First-principles data

Formula, Symmetry, Case, Theory, Surface formation energy [J/m2]
wurtzite AlAs, P63mc, (11-20) surface, r2SCAN+rVV10, 0.9